Computed values

Calculations on Mg2TeSe (P-6m2) with HSEsol+SOC yield a calculated band gap of 1.6 eV. Calculations on SnGeSi14 (P-42m) (ε_biax = +1.6% in the (001) plane) with DFT-PBE yield a calculated band gap of 0.3 eV.